| Compound | Space group | System | Method | Result | lab value |
|---|---|---|---|---|---|
| orthorhombic LiNiCuZnSb₂ | I2₁2₁2₁, orthorhombic | - | r²SCAN | enthalpy of formation -0.27 eV/atom | - |
| (1 3 1) orthorhombic Ti₃Ni₂Si₃ surface | Cmcm, orthorhombic | no spin | r²SCAN | vacuum work function 4.53 eV | - |
| spinel Zr₃N₄ | - | - | r2SCAN, of the electrons alone, at long wavelengths | n 2.988; birefringence Δn 0.000 | Zr3N4 (phase not stated): refractive index = 3.2 |
| rhombohedral Mg₂₆SiTe₂₇ | R3m, rhombohedral | point defect Na_Mg | derived from HSE06, and from the study of a defect (r2SCAN, against HSE06's band edges) | distance from the dopant's acceptor transition level to the nearer of the VBM and CBM 0.88 eV | - |
| (2 1 1) tetragonal Y₂Pd surface | I4/mcm, tetragonal | - | r²SCAN | vacuum work function 3.28 eV | - |
| (2 0 1) orthorhombic La₂AcBC₂N surface | Cmcm, orthorhombic | - | r²SCAN | E_surf 0.89 J/m² | - |
| Sr8O7 | P4/mmm | - | r2SCAN+rVV10 | enthalpy of formation -2.78 eV/atom | - |
| rhombohedral ordered SnSe₀.₅S₁.₅ | R-3m, rhombohedral | - | r2SCAN+rVV10 | enthalpy of formation -0.50 eV/atom | - |
| Ga4Sb3As | P-43m | (100) surface | r2SCAN+rVV10 | E_surf 0.86 J/m² | - |
| (1 1 0) tetragonal TlInSe₂ surface | I4/mcm, tetragonal | - | r2SCAN+rVV10 | ionization potential (IP) 4.64 eV | - |
| tetragonal SrAgSeF | P4/nmm, tetragonal | - | a fit to the RPA's screening (on r2SCAN's bands) | screening parameter μ 1.31 Å⁻¹ | - |
| Fe6AlGe | P-6m2 | (11-20) surface | r²SCAN | E_surf 1.97 J/m² | - |